Simulation summary

1. La2Si2O7 (amorphous), reaction La-O + H2 → La-H + H-O of one molecule with one La-O bond, at one 2.64 Å bond picked as typical, with the attacked La bonded to 8 O, and the leaving O to 1 Si and 3 La at angles of 94°, 98° and 113° to the bond: rev-vdW-DF2 on r2SCAN+rVV10 geometries (remark: barely checked against measurements; a learned potential made the glass; other bonds change too; probably about 0.2 eV too low, to judge by coupled cluster on molecules; the search is unsure in glasses with a metal; the attacked bond doesn't fully break) transition-state energy (relative to the free gas and the empty glass) 2.13 eV, activation barrier (from the molecule's lowest state beside the bond) 2.03 eV
2. hydrogenated amorphous silicon carbide (SiC:H) with 42% H (modelled as Si40C44H60), reaction Si-CH3 + CH3OH → Si-OCH3 + CH4 of one molecule with one Si-CH3 bond, at one 1.88 Å bond picked as typical, with the attacked Si bonded to 4 C, and the leaving C to 3 H and 1 Si at angles of 106°, 108° and 120° to the bond: r2SCAN on r2SCAN+rVV10 geometries (remark: barely checked against measurements; the glass is a bond-switching model; probably about 0.2 eV too low, to judge by coupled cluster on molecules) transition-state energy (relative to the free gas and the empty glass) 2.71 eV, activation barrier (from the molecule's lowest state beside the bond) 1.94 eV